DFT-PBEsol predicts that yttrium manganese tin oxide (Y$_{2}$MnSnO$_{6}$) in R3 has a largest single-site spin moment (m$_{max}$) of 4.162 μB.
HSEsol gives a slab cut parallel to the (001) plane of radium chromium sulfide (RaCrS$_{2}$) (~9 Å thick, indexed on the ordered crystal's axes) a largest single-site spin moment (m$_{max}$) of 3.397 μB.
GAM gives M-gadolinium niobate a largest single-site spin moment (m$_{max}$) of 6.765 μB.
DFT-PBEsol gives a (0001)-oriented surface of hexagonal HoH$_{3}$O$_{3}$ (film thickness 3.5 Å) a largest single-site spin moment (m$_{max}$) of 3.885 μB.
r2SCAN+rVV10 predicts that a (11$\bar{2}$0)-oriented surface of palladium nickel fluoride (PdNiF$_{6}$) in R$\bar{3}$ (film thickness 4.9 Å) has a largest single-site spin moment (m$_{max}$) of 1.706 μB.
r2SCAN+rVV10 predicts that a (11$\bar{2}$0)-oriented surface of lead tantalum ruthenium oxide (Pb$_{2}$TaRuO$_{6}$) in R$\bar{3}$ (film thickness 5.6 Å) has a largest single-site spin moment (m$_{max}$) of 0.553 μB.
DFT (LDA) gives CaCrP$_{2}$O$_{7}$ in P$\bar{1}$ (remark: not the ground state) a largest single-site spin moment (m$_{max}$) of 3.978 μB.
DFT-r2SCAN gives a (100)-oriented surface of rubidium gadolinium telluride (RbGdTe$_{4}$) in P4/nbm (film thickness 10.1 Å) a largest single-site spin moment (m$_{max}$) of 6.806 μB.
DFT-HSE06 gives Hf substituting for Cu in MgCu2SiS4 in Pmn21 (1 in 8) (remark: doubtful: differences from other cells or methods may come from unequal k-meshes, smearings or other settings) a largest single-site spin moment (m$_{max}$) of 0.348 μB.
revPBE0 predicts that MgMnVP$_{2}$O$_{8}$F$_{2}$ in P$\bar{1}$ has a largest single-site spin moment (m$_{max}$) of 3.907 μB.
DFT-r2SCAN predicts that Rb2AgFeF6 in Fm-3m (remark: not the ground state) has a largest single-site spin moment (m$_{max}$) of 4.230 μB.
HISS predicts that a neutral hydrogen interstitial (H$_{i}$) in manganese rhodium boride (Mn$_{2}$Rh$_{6}$B) in Fm$\bar{3}$m (periodic cell with 36 atoms) (remark: doubtful: the result may have an error that comes from the set-up or the analysis) has a largest single-site spin moment (m$_{max}$) of 4.450 μB.
PBEsol+U predicts that Na12Np4O15N in Cmm2 has a largest single-site spin moment (m$_{max}$) of 2.234 μB.
r2SCAN+rVV10 predicts that InCrBF$_{6}$ in P1 has a largest single-site spin moment (m$_{max}$) of 3.169 μB.
HISS gives SrFeO$_{6}$I in P312 (remark: not the ground state) a largest single-site spin moment (m$_{max}$) of 4.240 μB.
DFT-HSE06 gives Ti$_{5}$Cr$_{2}$C$_{2}$N$_{5}$ in R3m a largest single-site spin moment (m$_{max}$) of 2.446 μB.
DFT-r2SCAN predicts that a (11$\bar{2}$0)-oriented surface of francium rhodium fluoride (FrRhF$_{6}$) in R$\bar{3}$ (film thickness 8.0 Å) has a largest single-site spin moment (m$_{max}$) of 1.119 μB.
DFT-PBEsol predicts that magnesium chromium cobalt sulfide (Mg$_{2}$CrCo$_{3}$S$_{8}$) in R$\bar{3}$m (remark: not the ground state) has a largest single-site spin moment (m$_{max}$) of 2.625 μB.
DFT-HSE06 gives Re substituting for Al in WAlO4 in C2/m (1 in 8) a largest single-site spin moment (m$_{max}$) of 2.496 μB.
MGGAC gives Ta2VO6 in P42/mnm (remark: not the ground state) a largest single-site spin moment (m$_{max}$) of 2.484 μB.
HISS gives a (100)-oriented surface of vanadium(III) oxyfluoride (VOF) in P4$_{1}$2$_{1}$2 (film thickness 9.2 Å) a largest single-site spin moment (m$_{max}$) of 1.648 μB.
DFT-r2SCAN predicts that a (010)-oriented surface of barium copper chromium telluride (BaCuCrTe$_{3}$) in P2$_{1}$/m (film thickness 8.4 Å) has a largest single-site spin moment (m$_{max}$) of 3.441 μB.
r2SCAN+rVV10 gives Nb substituting for V in V2CdCl6 in C2/m (1 in 6) (remark: not the ground state) a largest single-site spin moment (m$_{max}$) of 2.617 μB.
HISS gives a neutral oxygen interstitial (O$_{i}$) in CoPt$_{5}$ intermetallic in Amm2 (periodic cell with 36 atoms) a largest single-site spin moment (m$_{max}$) of 2.572 μB.
DFT-r2SCAN predicts that a (111)-oriented surface of rubidium ruthenium iodide (Rb$_{2}$RuI$_{6}$) in Fm$\bar{3}$m (film thickness 12.7 Å) has a largest single-site spin moment (m$_{max}$) of 1.514 μB.
r2SCAN+rVV10 predicts that the (100) surface of RbCrI3 in C2/m (13.6 Å film) has a largest single-site spin moment (m$_{max}$) of 3.864 μB.
DFT-r2SCAN predicts that silicon incorporated on the aluminum sublattice (SiAl) in strontium iron aluminum oxide (Sr$_{2}$FeAlO$_{6}$) in P4/mmm (1/4 substitution) has a largest single-site spin moment (m$_{max}$) of 2.897 μB.
DFT-r2SCAN gives gallium incorporated on the tin sublattice (GaSn) in barium stannate (BaSnO$_{3}$) in Imma (1/6 substitution) a largest single-site spin moment (m$_{max}$) of 0.129 μB.
TASK gives LaCrP$_{2}$O$_{8}$ in P$\bar{3}$ a largest single-site spin moment (m$_{max}$) of 3.019 μB.
DFT-HSE06 predicts that strontium ruthenium oxide (Sr$_{2}$Ru$_{3}$O$_{8}$) in C2/m has a largest single-site spin moment (m$_{max}$) of 1.393 μB.
N12 gives CuMnGaSeS$_{2}$ in P1 (remark: not the ground state) a largest single-site spin moment (m$_{max}$) of 4.101 μB.
rev-vdW-DF2 predicts that a neutral hydrogen interstitial (H$_{i}$) in ordered Rb$_{0.8}$K$_{0.2}$I in Immm (periodic cell with 30 atoms) (remark: doubtful: differences from other cells or methods may come from unequal k-meshes, smearings or other settings) has a largest single-site spin moment (m$_{max}$) of 0.263 μB.